[r2SCAN meta-GGA] amorphous 1:1:2 indium-gallium-zinc oxide, O atom (bonded to 1 In, 2 Ga and 1 Zn; 2.84 Å from the defect) at interstitial H (charge -1; as H on metal; nearest metals Ga at 1.6 Å, Zn at 1.9 Å, Zn at 2.3 Å, In at 3.0 Å and Zn at 3.2 Å) (remark: not checked against measurements; a learned potential made the glass; usually not the lowest form at this charge; includes a lasting rearrangement of the glass; without the cell's charged background, about 0.2 eV higher per unit of positive charge; with the core hole its sign may differ): initial-state O 1s binding-energy shift (relative to its element's mean in the defect-free film) = 0.61 eV, initial-state O 1s binding-energy shift (relative to the same atom without the defect) = 0.08 eV
[r2SCAN meta-GGA] amorphous Ga2O3, O atom (bonded to 3 Ga; 2.91 Å from the defect) at an O vacancy holding one H (charge -1; as H on metal; the missing O was bonded to 3 Ga; nearest metals Ga at 1.7 Å, Ga at 1.8 Å, Ga at 2.5 Å, Ga at 3.0 Å and Ga at 3.7 Å) (remark: not checked against measurements; a learned potential made the glass; metals trap two of the electrons, and in HSE06 such forms are almost never as stable as charge +1; without the cell's charged background, about 0.2 eV higher per unit of positive charge; with the core hole its sign may differ): initial-state O 1s binding-energy shift (relative to its element's mean in the defect-free film) = 0.51 eV, initial-state O 1s binding-energy shift (relative to the same atom without the defect) = -0.32 eV
[r2SCAN meta-GGA] amorphous In-Ga-Zn oxide (In:Ga:Zn = 2:1:2), O atom (bonded to 1 In, 1 Ga and 2 Zn; 2.82 Å from the defect) at an O vacancy (charge +2; the missing O was bonded to 2 In and 1 Zn; nearest metals In at 2.3 Å, In at 2.4 Å, Zn at 2.8 Å, In at 2.8 Å and In at 3.1 Å) (remark: not checked against measurements; a learned potential made the glass; without the cell's charged background, about 0.2 eV higher per unit of positive charge; with the core hole its sign may differ): initial-state O 1s binding-energy shift (relative to its element's mean in the defect-free film) = 0.53 eV, initial-state O 1s binding-energy shift (relative to the same atom without the defect) = 0.17 eV
[r2SCAN meta-GGA] amorphous 1:3:6 indium-gallium-zinc oxide, O vacancy holding one H (charge +1) (remark: not checked against measurements; a learned potential made the glass; without the cell's charged background, about 0.2 eV higher per unit of positive charge; with the core hole its sign may differ; some sites include a lasting rearrangement of the glass): initial-state O 1s binding-energy shift (averaged over the O within 4 Å of the defect, relative to the same atoms without it, mean over 12 sites) = 0.11 eV, initial-state O 1s binding-energy shift (averaged over the O within 4 Å of the defect, relative to the same atoms without it, lowest of 12 sites) = -0.07 eV, initial-state O 1s binding-energy shift (averaged over the O within 4 Å of the defect, relative to the same atoms without it, highest of 12 sites) = 0.21 eV
[r2SCAN meta-GGA] amorphous In-Ga-Zn oxide (In:Ga:Zn = 3:2:1), O atom (bonded to 3 In; 3.15 Å from the defect) at an O vacancy holding one H (charge +1; as H on metal; the missing O was bonded to 2 In, 1 Ga and 1 Zn; nearest metals Ga at 1.9 Å, Zn at 2.5 Å, In at 2.7 Å, In at 3.1 Å and In at 3.6 Å) (remark: not checked against measurements; a learned potential made the glass; without the cell's charged background, about 0.2 eV higher per unit of positive charge; with the core hole its sign may differ): initial-state O 1s binding-energy shift (relative to its element's mean in the defect-free film) = -0.19 eV, initial-state O 1s binding-energy shift (relative to the same atom without the defect) = 0.10 eV
[r2SCAN meta-GGA] amorphous In-Zn mixed oxide with a molar In-to-Zn ratio of 5:1, O atom (bonded to 4 In; 3.16 Å from the defect) at interstitial H (charge +1; as a hydroxyl; nearest metals In at 2.5 Å, In at 2.6 Å, In at 2.7 Å, In at 2.9 Å and In at 3.0 Å) (remark: not checked against measurements; a learned potential made the glass; without the cell's charged background, about 0.2 eV higher per unit of positive charge; with the core hole its sign may differ): initial-state O 1s binding-energy shift (relative to its element's mean in the defect-free film) = 0.08 eV, initial-state O 1s binding-energy shift (relative to the same atom without the defect) = 0.13 eV
[r2SCAN meta-GGA] amorphous In-Ga-Zn oxide (In:Ga:Zn = 4:1:1), O atom (bonded to 2 Ga and 1 Zn; to 1 In, 2 Ga and 1 Zn without the defect; 3.74 Å from the defect) at an O vacancy (charge +2; the missing O was bonded to 2 In and 1 Ga; nearest metals In at 2.1 Å, In at 2.2 Å, Ga at 2.2 Å, In at 3.2 Å and In at 3.9 Å) (remark: not checked against measurements; a learned potential made the glass; without the cell's charged background, about 0.2 eV higher per unit of positive charge; with the core hole its sign may differ): initial-state O 1s binding-energy shift (relative to its element's mean in the defect-free film) = 0.12 eV, initial-state O 1s binding-energy shift (relative to the same atom without the defect) = 0.24 eV
[r2SCAN meta-GGA] amorphous In-Ga mixed oxide with a molar In-to-Ga ratio of 2:1, O atom (of a hydroxyl; neighbours Ga at 1.91 Å (which has 4 O), Ga at 1.95 Å (5 O); H at 1.016 Å; 1.02 Å from the defect) at interstitial H (charge +1; as a hydroxyl; nearest metals Ga at 2.3 Å, Ga at 2.5 Å, In at 2.7 Å, In at 3.1 Å and In at 3.3 Å) (remark: not checked against measurements; a learned potential made the glass; includes a lasting rearrangement of the glass; without the cell's charged background, about 0.2 eV higher per unit of positive charge; with the core hole its sign may differ): initial-state O 1s binding-energy shift (relative to its element's mean in the defect-free film) = 0.44 eV, initial-state O 1s binding-energy shift (relative to the same atom without the defect) = 0.41 eV